Computed values

According to DFT-HSE06, Cs2KMoBrF5 (I4mm) (-1.5% biaxial strain in the (001) plane) has a frequency of the lowest Γ-point optical mode (negative values denote imaginary frequencies) of 52.26 1/cm.
At the DFT-HSE06 level, ceria (CeO2) (Fm-3m) (+2.4% uniaxial strain along [110]) shows a calculated bandgap energy of 3.45 eV. Experimentally, unstrained CeO2 (Fm-3m) has a band gap of 3.19 eV.
At the DFT-PBEsol level, D03 Fe3Ga shows a calculated bandgap energy of 0.00 eV.
At the DFT-HSE06 level, NaS (Immm) shows a calculated lowest direct bandgap of 2.690 eV.
According to DFT-r2SCAN, Mg2AuZn3 (R-3m, no. 166) has a DOS near EF (about ±0.2 eV) of 0.243 states/eV per atom, a polarization-averaged intraband plasma energy of 6.424 eV, a basal-plane Drude plasma energy ħω_p of 6.371 eV, a ħω_p,c of 6.529 eV, an orientation-averaged ρλ product of 13.31 10⁻¹⁶ Ω m² and an ab-plane ρ × λ of 13.50 10⁻¹⁶ Ω m².
At the PET-OMat-S (machine-learned potential) level, Nb2W3Al (R-3m, no. 166) shows a ΔHf of -0.02 eV per atom.
At the vdW-DF3-opt2 level, BaSrBi10 (C2/m) shows a ΔHf of -0.30 eV per atom.
According to DFT-PBEsol, GeSi11 (Pmm2) (remark: doubtful) has an effective mass of electrons of 0.26 mₑ.